Q: What does DFT-LDA give for a neutral Ge-on-Si antisite (next to 3 Ge and 1 Si) in SiGe (space group Cm) (36-atom cell, Ge-rich) (remark: doubtful: it includes the strain energy of another functional's geometry)?
A: The formation energy is -0.02 eV.

Q: What does DFT-LDA give for the Br<sub>Se</sub> defect in NbMoS<sub>3</sub>Se (space group P3m1, trigonal) (1 in every 4 substituted) (remark: doubtful: it includes the strain energy of another functional's geometry)?
A: The substitutional energy is -1.02 eV.